First-principles data

| compound | system | theory | shortest S-W distance from the solute [Å] | Bader charge of the S solute [e] | Voronoi volume of the S solute [Å³] |
|---|---|---|---|---|---|
| S segregated at the Σ5 (310)[001] symmetric tilt grain boundary in bcc W | most stable site, one solute atom per 0.79 nm² | DFT (r2SCAN) | 2.35 | -1.43 | 12.2 |